Computed values

Q: What does DFT-LDA give for SeTe7V3W [Pm]?
A: The electronic DOS in a window of about ±0.4 eV centered on the Fermi energy is 0.675 states/eV per atom.

Task: estimate the GFN1-xTB (tight binding) result for B6N5Sb [Amm2].
Answer: electronic DOS in a window of about ±0.4 eV centered on the Fermi energy 0.135 states/eV per atom

Q: What does DFT (PBEsol) give for CoNi3Si8 [C2/m] (+1.5% uniaxial deformation along [010])?
A: The electronic DOS in a window of about ±0.4 eV centered on the Fermi energy is 0.196 states/eV per atom, the E_strain is 1.615 meV/atom and the uniaxial stress (tension positive) is 2.894 GPa.

Task: estimate the DFT (PBEsol) result for ZrTaNb4N6 [P3m1] (-1.5% biaxial strain in the (0001) plane).
Answer: electronic DOS in a window of about ±0.4 eV centered on the Fermi energy 0.234 states/eV per atom, E_strain 11.58 meV/atom and average of the two in-plane principal stresses (tension taken as positive) -11.61 GPa

Task: estimate the DFT (PBEsol) result for VNbC2 [R-3m].
Answer: electronic DOS in a window of about ±0.4 eV centered on the Fermi energy 0.463 states/eV per atom

Q: What does DFT-LDA give for Ba2LaFe3O9 [P-3m1] (+2% uniaxial strain along [11-20], other dimensions held)?
A: The electronic DOS in a window of about ±0.4 eV centered on the Fermi energy is 0.342 states/eV per atom, the spin polarisation in the vicinity of the Fermi level is -48.08 %, the max. atomic spin moment ms is 2.616 μB, the E_strain is 4.309 meV/atom and the uniaxial stress (tension positive) is 6.429 GPa.

Q: What does DFT (PBE) give for HfNbO8Zr2 [Pmm2] (+3.6% (001) biaxial strain) (remark: doubtful: the average over energy may be far from the value at the Fermi level itself, and can even change the other way)?
A: The electronic DOS in a window of about ±0.4 eV centered on the Fermi energy is 0.251 states/eV per atom.

Q: What does DFT (PBEsol) give for GePt8Si7 [Pm] (-3% (100) biaxial strain)?
A: The electronic DOS in a window of about ±0.4 eV centered on the Fermi energy is 0.269 states/eV per atom, the E_strain is 25.37 meV/atom and the average of the two in-plane principal stresses (tension taken as positive) is -8.819 GPa.